[GGA-PBE] cubic PbGe(110) (F4̄3m, #216), d_slab = 4.6 Å: surface energy γ = 0.4 J m-2
[r²SCAN] PtNiSi2 (Pmn21), (010) surface, 10.8 Å film (remark: doubtful: it includes the strain energy of another functional's geometry): surface energy γ = 1.9 J m-2
[MEAM (force field)] 4H-Ag (P63/mmc), (0001) surface, 11.9 Å film: surface energy γ = 0.8 J m-2; vs measured: Ag (phase not stated): mean surface energy 1.12 J/m² (at melting point)
[PET-OMat-S+D3(BJ) (machine-learned potential)] Zn2SSe (P63mc), (10-10) surface, 6.8 Å film: surface energy γ = 0.6 J m-2
[LDA] C54 TiSi2 (Fddd), (001) surface, 10.6 Å film (remark: doubtful: it includes the strain energy of another functional's geometry): surface energy γ = 2.3 J m-2
[GGA-PBEsol] tetragonal LaRhGe₃(100) (I4mm, #107), d_slab = 4.4 Å: surface energy γ = 1.2 J m-2
[PET-OMat-S (machine-learned potential)] pyrite-type CdSe₂(001), d_slab = 6.7 Å: surface energy γ = 0.1 J m-2
[GGA-PBE] monoclinic Pb₂O₃(010) (P2₁/c, #14), d_slab = 11.5 Å: surface energy γ = 0.5 J m-2